Q: What does DFT (r2SCAN) give for Al1 Cu2 Ti2 in P4₂/mnm?
A: The cell volume per atom is 14.5 Å³ per atom.

Q: What does DFT (r2SCAN) give for In2 Ni4 Y3 in C2/m?
A: The cell volume per atom is 19.3 Å³ per atom.

Q: What does DFT (r2SCAN) give for In1 O12 P2 S1 Ta1 in Cc?
A: The 5s-projected electron count per In site in the occupied bands is 0.5, the occupied In 5s band center relative to the valence band maximum is -7.01 eV, the 5p-projected electron count per In site in the occupied bands is 0.8, the occupied In 5p band center relative to the valence band maximum is -5.22 eV, the 5d-projected electron count per Ta site in the occupied bands is 2.4 and the occupied Ta 5d band center relative to the valence band maximum is -4.99 eV.

Q: What does r2SCAN shifted to the HSE06 gap + spin-orbit coupling give for As1 Bi1 S3 in Pnma?
A: The refractive index in the long-wavelength limit is 3.54, the optical dielectric constant is 12.6, the index of refraction at 589 nm is 3.92, the double refraction at long wavelengths is 0.108, the Δn(589 nm) is 0.137 and the direct-transition absorption onset at α = 1 × 10⁴ cm⁻¹ is 0.82 eV.

Task: estimate the DFT (r2SCAN) result for CaMg14Ti in Pm.
Answer: mean net atomic charge of Ca from Bader analysis 1.13 e, mean net atomic charge of Mg from Bader analysis 0.05 e and mean net atomic charge of Ti from Bader analysis -1.76 e

Q: What does DFT (r2SCAN) give for Cu3SnSeS3 in Cm?
A: The interband contribution to ε_2 at 3 eV is 4.0 and the interband contribution to ε_2 at 5 eV is 7.8.

Q: What does DFT (r2SCAN) give for Ir2 Ni1 Zn3 Zr3 in P6̄2m?
A: The average Bader volume of Zr is 13.6 Å³, the average Bader volume of Ni is 15.7 Å³, the average Bader volume of Ir is 23.9 Å³ and the average Bader volume of Zn is 14.8 Å³.

Q: What does DFT (r2SCAN) give for S8 Ta5 in P6₃/mmc?
A: The computed energy gap including spin-orbit interaction is 0.00 eV.